DFT results

r2SCAN+rVV10 gives the reaction Ge2H6(g) → GeH3* + GeH3* (dissociative adsorption; GeH3 goes to the Ga atom and GeH3 to the Si atom) at the two atoms of one dimer (bare Si and bare Ga) on H-terminated Si(001)-(2×1) except at the reaction site (2.36 nm² supercell) a length of the new Ge-Ga bond in the product of 2.43 Å and a length of the new Ge-Si bond in the product of 2.37 Å.